Ag2Al4La3, thin (001)-oriented layer, ≈8-Å-thick layer with the outermost Al substituted by Zn, indices in the ordered crystal's lattice basis by HSE12s -> computed bandgap 0.0 eV
Ag2CdGeSeTe3 (No. 8), (010)-oriented surface, 13.3 Å thick film by HSE06 -> computed bandgap 1.1 eV
O3SrTi (No. 11), (010)-oriented surface, 3.8 Å thick film by HSE06 -> computed bandgap 5.1 eV; vs observed: bulk O3SrTi (Pm-3m): band gap 3.2 eV (bulk)
Sc2RuNi (P4/mmm), (110) surface, 13.5 Å film by HSE06 -> computed bandgap 0.0 eV
BrCl6Cs2Cu (No. 139), (100)-oriented surface, 3.7 Å thick film by HSE06 -> computed bandgap 1.4 eV
Ba3GeO9Si2 (No. 166) by HSE06 -> computed bandgap 5.4 eV
AlBCu4Ga2S8 (No. 5) by HSE06 -> computed bandgap 2.8 eV
γ-MnO2 (C2/m), (001) surface, 10.5 Å film by HISS (remark: not the ground state) -> computed bandgap 2.3 eV; vs observed: bulk MnO2 (phase not stated): band gap 0.25 eV
CdGeN2, thin (010)-oriented layer, ≈14-Å-thick layer with the outermost Cd substituted by Hg, indices in the ordered crystal's lattice basis by HISS -> computed bandgap 2.8 eV
AlB2 (No. 191), (11-20)-oriented surface, 4.5 Å thick film by HSE06 -> computed bandgap 0.0 eV
BaPdTe, (110) film, about 11 Å thick (on the ordered crystal's own axes), with Ca for the outermost Ba by HSE06 -> computed bandgap 1.2 eV
alpha-Ga2O3 (R-3c), (0001) surface, 4.5 Å film by PBEsol+D3 -> computed bandgap 2.4 eV; vs observed: bulk Ga2O3 (α, corundum, R-3c): band gap 5.1 eV